DFT results

compound  system  functional  remark  result
neutral O atom interacting with a neutral La atom in vacuum  lowest electronic state found, relative to the separate atoms  scalar-relativistic MP2  not checked against measurements  E_int at R = 1.3 Å 3.903 eV; E_int at R = 1.4 Å -1.887 eV; E_int at R = 1.5 Å -5.295 eV
neutral He atom interacting with a neutral Tl atom in vacuum  lowest electronic state found, relative to the separate atoms  scalar-relativistic r2SCAN  not checked against measurements  E_int at R = 0.1 Å 9838.6 eV; E_int at R = 0.125 Å 6696.9 eV; E_int at R = 0.15 Å 4760.7 eV; E_int at R = 0.2 Å 2646.0 eV; E_int at R = 0.25 Å 1634.4 eV; E_int at R = 0.3 Å 1085.0 eV
neutral Co atom interacting with a neutral Pb atom in vacuum  lowest electronic state found, relative to the separate atoms  scalar-relativistic Hartree-Fock  not checked against measurements  E_int at R = 0.8 Å 487.5 eV; E_int at R = 0.9 Å 304.7 eV
neutral Li atom interacting with a neutral Tc atom in vacuum  lowest electronic state found, relative to the separate atoms  scalar-relativistic MP2  not checked against measurements  E_int at R = 0.35 Å 798.0 eV; E_int at R = 0.4 Å 565.1 eV; E_int at R = 0.45 Å 406.9 eV; E_int at R = 0.5 Å 298.7 eV; E_int at R = 0.6 Å 170.0 eV; E_int at R = 0.7 Å 102.5 eV
neutral Cu atom interacting with a neutral I atom in vacuum  lowest electronic state found, relative to the separate atoms  scalar-relativistic ωB97M-V  not checked against measurements  E_int at R = 0.3 Å 9356.9 eV; E_int at R = 0.35 Å 6286.8 eV; E_int at R = 0.4 Å 4421.5 eV; E_int at R = 0.45 Å 3140.1 eV; E_int at R = 0.5 Å 2236.8 eV; E_int at R = 0.6 Å 1218.5 eV
neutral N atom interacting with a neutral Si atom in vacuum  lowest electronic state found, relative to the separate atoms  scalar-relativistic PBE0  not checked against measurements  E_int at R = 0.4 Å 505.9 eV; E_int at R = 0.45 Å 365.4 eV; E_int at R = 0.5 Å 270.2 eV; E_int at R = 0.6 Å 157.8 eV; E_int at R = 0.7 Å 99.17 eV; E_int at R = 0.8 Å 64.28 eV
neutral Nb atom interacting with a neutral Sb atom in vacuum  lowest electronic state found, relative to the separate atoms  scalar-relativistic LDA  not checked against measurements  E_int at R = 1.4 Å 46.97 eV; E_int at R = 1.5 Å 30.44 eV; E_int at R = 1.6 Å 18.96 eV; E_int at R = 1.8 Å 6.022 eV; E_int at R = 2 Å -0.515 eV; E_int at R = 2.2 Å -3.190 eV
neutral As atom interacting with a neutral Ir atom in vacuum  lowest electronic state found, relative to the separate atoms  scalar-relativistic PBE0  not checked against measurements  E_int at R = 0.35 Å 8714.0 eV; E_int at R = 0.4 Å 5960.0 eV; E_int at R = 0.45 Å 4205.0 eV; E_int at R = 0.5 Å 3011.5 eV; E_int at R = 0.6 Å 1572.7 eV; E_int at R = 0.7 Å 874.3 eV
an isolated pair of neutral Y and Sb atoms  lowest electronic state found, relative to the separate atoms  scalar-relativistic CCSD(T)  not checked against measurements; less sure, as one determinant describes the pair poorly  E_int at R = 1.6 Å 24.73 eV
neutral Mg atom interacting with a neutral Cr atom in vacuum  lowest electronic state found, relative to the separate atoms  scalar-relativistic CCSD(T)  not checked against measurements  E_int at R = 0.15 Å 9997.2 eV; E_int at R = 0.2 Å 5701.1 eV; E_int at R = 0.25 Å 3589.1 eV; E_int at R = 0.3 Å 2443.5 eV; E_int at R = 0.35 Å 1685.4 eV; E_int at R = 0.4 Å 1168.0 eV
neutral Te atom interacting with a neutral Os atom in vacuum  lowest electronic state found, relative to the separate atoms  scalar-relativistic ωB97M-V  not checked against measurements  E_int at R = 0.9 Å 493.0 eV; E_int at R = 1 Å 313.3 eV; E_int at R = 1.1 Å 201.8 eV
neutral Fe atom interacting with a neutral Ni atom in vacuum  lowest electronic state found, relative to the separate atoms  scalar-relativistic Hartree-Fock  not checked against measurements  E_int at R = 2 Å 2.779 eV
neutral O atom interacting with a neutral Tl atom in vacuum  lowest electronic state found, relative to the separate atoms  scalar-relativistic r2SCAN  not checked against measurements  E_int at R = 0.5 Å 1014.9 eV; E_int at R = 0.6 Å 563.5 eV; E_int at R = 0.7 Å 326.4 eV
an isolated pair of neutral Na and S atoms  lowest electronic state found, relative to the separate atoms  scalar-relativistic CCSD(T)  not checked against measurements  E_int at R = 0.4 Å 850.6 eV; E_int at R = 0.45 Å 652.3 eV; E_int at R = 0.5 Å 503.4 eV; E_int at R = 0.6 Å 283.5 eV; E_int at R = 0.7 Å 163.8 eV; E_int at R = 0.8 Å 99.19 eV
neutral H atom interacting with a neutral Cr atom in vacuum  lowest electronic state found, relative to the separate atoms  scalar-relativistic MP2  not checked against measurements; less sure, as one determinant describes the pair poorly  E_int at R = 0.1 Å 1840.2 eV; E_int at R = 0.125 Å 1303.0 eV
neutral Nb atom interacting with a neutral Tl atom in vacuum  lowest electronic state found, relative to the separate atoms  scalar-relativistic Hartree-Fock  not checked against measurements  E_int at R = 0.35 Å 11114.3 eV; E_int at R = 0.4 Å 7652.7 eV; E_int at R = 0.45 Å 5346.8 eV; E_int at R = 0.5 Å 3820.1 eV; E_int at R = 0.6 Å 2105.2 eV; E_int at R = 0.7 Å 1235.6 eV
neutral Co atom interacting with a neutral Ag atom in vacuum  lowest electronic state found, relative to the separate atoms  scalar-relativistic LDA  not checked against measurements  E_int at R = 1.3 Å 31.60 eV; E_int at R = 1.4 Å 19.26 eV; E_int at R = 1.5 Å 11.35 eV; E_int at R = 1.6 Å 6.259 eV; E_int at R = 1.8 Å 0.729 eV; E_int at R = 2 Å -1.503 eV
an isolated pair of neutral Sb and W atoms  lowest electronic state found, relative to the separate atoms  scalar-relativistic Hartree-Fock  not checked against measurements; lacks spin-orbit coupling, which matters here  E_int at R = 1.8 Å 12.39 eV; E_int at R = 2 Å 4.956 eV; E_int at R = 2.2 Å 1.555 eV; E_int at R = 2.4 Å 0.083 eV
an isolated pair of neutral Ca and W atoms  lowest electronic state found, relative to the separate atoms  scalar-relativistic Hartree-Fock  not checked against measurements  E_int at R = 0.3 Å 8439.8 eV; E_int at R = 0.35 Å 5636.1 eV; E_int at R = 0.4 Å 3870.8 eV; E_int at R = 0.45 Å 2708.6 eV; E_int at R = 0.5 Å 1942.6 eV; E_int at R = 0.6 Å 1073.1 eV
an isolated pair of neutral P and Y atoms  lowest electronic state found, relative to the separate atoms  scalar-relativistic LDA  not checked against measurements  E_int at R = 1.1 Å 73.63 eV; E_int at R = 1.2 Å 47.03 eV; E_int at R = 1.3 Å 29.64 eV; E_int at R = 1.4 Å 18.45 eV; E_int at R = 1.5 Å 11.20 eV; E_int at R = 1.6 Å 5.993 eV
neutral He atom interacting with a neutral Fe atom in vacuum  lowest electronic state found, relative to the separate atoms  scalar-relativistic r2SCAN  not checked against measurements  E_int at R = 2 Å 0.376 eV; E_int at R = 2.2 Å 0.251 eV; E_int at R = 2.4 Å 0.169 eV; E_int at R = 2.6 Å 0.113 eV; E_int at R = 2.8 Å 0.075 eV; E_int at R = 3 Å 0.049 eV
neutral Be atom interacting with a neutral Ti atom in vacuum  lowest electronic state found, relative to the separate atoms  scalar-relativistic CCSD(T)  not checked against measurements  E_int at R = 0.3 Å 877.2 eV; E_int at R = 0.35 Å 603.5 eV; E_int at R = 0.4 Å 430.5 eV; E_int at R = 0.45 Å 317.7 eV; E_int at R = 0.5 Å 241.5 eV; E_int at R = 0.6 Å 147.1 eV
neutral Nb atom interacting with a neutral Os atom in vacuum  lowest electronic state found, relative to the separate atoms  scalar-relativistic CCSD(T)  not checked against measurements  E_int at R = 0.9 Å 375.0 eV; E_int at R = 1 Å 222.3 eV
an isolated pair of neutral Al and Ca atoms  lowest electronic state found, relative to the separate atoms  scalar-relativistic LDA  not checked against measurements  E_int at R = 0.45 Å 848.4 eV; E_int at R = 0.5 Å 626.4 eV; E_int at R = 0.6 Å 367.4 eV; E_int at R = 0.7 Å 235.1 eV; E_int at R = 0.8 Å 160.9 eV; E_int at R = 0.9 Å 112.7 eV